Simulation summary

- low-density amorphous InGaZnO4 (5.24 g/cm³), O atom (neighbours Ga at 1.84 Å (which has 4 O), Zn at 1.85 Å (3 O), Zn at 1.90 Å (3 O); 2.82 Å from the defect) at an O vacancy (charge 0; the missing O was bonded to 1 In and 3 Zn; nearest metals Zn at 1.8 Å, In at 1.9 Å, Zn at 2.3 Å and Zn at 2.7 Å): r2SCAN meta-GGA (remark: not checked against measurements; a learned potential made the glass; with the core hole its sign may differ) initial-state O 1s core-level shift (CLS) from the mean O binding energy in the defect-free film 0.25 eV, change in the atom's initial-state O 1s binding energy on introducing the defect 0.74 eV